Simulation summary

According to LAK on r²SCAN geometries, an O atom (bonded to 4 In; 3.86 Å from the defect) at interstitial H (charge -1; as a hydroxyl; nearest metals Zn at 2.4 Å, In at 2.6 Å, In at 2.7 Å, Zn at 2.8 Å and In at 2.9 Å) in amorphous ternary oxide containing indium and zinc in a mole ratio of 2 to 1 (remark: such values missed their lab check; a learned potential made the glass; it may ionize in a larger cell; metals trap two of the electrons, and in HSE06 such forms are almost never as stable as charge +1; includes a lasting rearrangement of the glass) has a quadrupole coupling C_Q of ¹⁷O of -2.64 MHz. According to r²SCAN, an O atom (bonded to 3 Ga; 3.54 Å from the defect) at an O vacancy holding one H (charge +1; as H on metal; the missing O was bonded to 3 Ga; nearest metals Ga at 1.8 Å, Ga at 1.8 Å, Ga at 2.0 Å, Zn at 2.9 Å and Ga at 3.0 Å) in amorphous ternary oxide containing gallium and zinc in a mole ratio of 5 to 1 (remark: such values missed their lab check; a learned potential made the glass; the sign means little, as η is near 1) has a quadrupole coupling C_Q of ¹⁷O of 3.65 MHz and a field-gradient asymmetry η of 0.93.